crystal; space group; theory; magnetic moment [Bohr magnetons per atom]
Ta2Te3; C2/m; optB86b-vdW; 0.00
KNbMoO6; Cm; r2SCAN; 0.00
Pd3C2O2; P-31m; r2SCAN+rVV10; 0.00
LuMoC2; P63/mmc; r2SCAN; 0.00
trigonal AlSiCN; P3m1; r2SCAN+D4; 0.00
tetragonal CdZn(SeCN)4; I-4; r2SCAN; 0.00
wurtzite LiCl; -; r2SCAN+rVV10; 0.00
tetragonal BaPbCl4; I41/amd; r2SCAN; 0.00